| Compound | Symmetry | System | Functional | Remark | Result |
|---|---|---|---|---|---|
| PbCdI4 | P3m1 | neutral cadmium antisite on the lead site, 24-atom supercell, elemental reference states | r2SCAN+rVV10 | doubtful: it includes the strain energy of another functional's geometry | defect formation energy 0.12 eV |
| RuNiAl2(110) surface | P4/mmm | 6.3 Å slab | PBE | doubtful: it includes the strain energy of another functional's geometry | specific surface energy 1.91 J m⁻² |
| InGa2Al3P6 | P31m | - | r²SCAN | doubtful: it includes the strain energy of another functional's geometry | E_form -0.60 eV/atom |
| 2H-germanium carbide(10-10) surface | - | H-passivated thin film, t = 16.9 Å | PBE | - | distance between the slab's top and bottom atomic planes, not counting H 14.97 angstrom; smallest separation between two non-hydrogen atoms 1.978 angstrom |